Computed values

Task: estimate the PBEsol result for Sc3RhCo2 [I4/mmm] (I4/mmm order with 56% unlike pairs).
Answer: V/N 15.2 Å3/atom

Task: estimate the PBEsol result for ZrMoWN3 [Imm2] (on the lattice of ZrMoCrN3).
Answer: nearest-neighbor distance averaged over all atoms 1.914 angstrom and average W-site bond length (4 nearest neighbors) 1.910 angstrom

Task: estimate the MACE-MPA-0 (machine-learned potential) result for Sr2PtCoSi2 [P-4m2] (+1.6% biaxial strain in the (001) plane) (remark: doubtful: it relaxed to a cell whose proportions differ from the given one's by over 8%).
Answer: strain-induced change in total energy 1.983 meV atom⁻¹ and direction-averaged in-plane stress σ_ip (positive for tension) 0.887 GPa

Task: estimate the MACE-MPA-0 (machine-learned potential) result for Pt2Ag3 [I4/mmm] (on the lattice of Pt2Pd3).
Answer: B_0 220 GPa

Task: estimate the r2SCAN result for Cd4Zn2S3Te3 [Cm] (+1% biaxial strain in the (001) plane).
Answer: strain-induced change in total energy 1.491 meV atom⁻¹ and direction-averaged in-plane stress σ_ip (positive for tension) 0.958 GPa

Task: estimate the HSE06+D3(BJ) result for Sc2Si4O11 [P-1] (at 1.5 GPa).
Answer: calculated energy band gap 6.02 eV

Q: What does r2SCAN give for V2Ir3Zn [P4/mmm]?
A: The V/N is 13.8 Å3/atom.

Task: estimate the LDA result for RuCo5Cu2 [Immm].
Answer: magnetic moment per atom 0.97 μB per atom

Task: estimate the GFN1-xTB (tight binding) result for AlB4N3P2 [R3m] (remark: doubtful: the gap is so narrow that the bands may be crossed or inverted).
Answer: calculated energy band gap 0.13 eV

Task: estimate the WC result for ordered Ir2Mg0.5Zn0.5Al [I4/mmm].
Answer: DOS near E_F (about ±0.2 eV) 0.306 states/eV per atom

Q: What does rev-vdW-DF2 give for CaAu5Ge2 [Immm] (remark: doubtful: it includes the strain energy of another functional's geometry)?
A: The formation energy from the elements is -0.24 eV/atom.

Q: What does HSE06 give for Nb2Co4Si3 [P-3m1] (on the lattice of Nb2Co4Al3)?
A: The magnetic moment per atom is 0.67 μB per atom.

Task: estimate the PBEsol result for SrLaCu2Ge12 [I4/mmm] (-0.5% biaxial strain in the (100) plane).
Answer: DOS near E_F (about ±0.4 eV) 0.446 states/eV per atom, strain-induced change in total energy -0.437 meV atom⁻¹ and direction-averaged in-plane stress σ_ip (positive for tension) 0.427 GPa

Task: estimate the r2SCAN result for Hf2Ti4AuSb [Pm].
Answer: calculated density 9.839 g cm⁻³, nearest-neighbor distance averaged over all atoms 2.657 angstrom, a 5.267 angstrom, length of lattice vector b 5.250 angstrom, unit-cell parameter c 5.293 angstrom and lattice parameter β (conventional cell) 90.10 degrees

Q: What does LDA give for PbGe2Si5 [Pmm2] (remark: doubtful: it includes the strain energy of another functional's geometry)?
A: The formation energy from the elements is 0.17 eV/atom.

Task: estimate the vdW-DF-cx result for MgCuSSe [R3m] (remark: doubtful: it includes the strain energy of another functional's geometry).
Answer: formation energy from the elements -0.68 eV/atom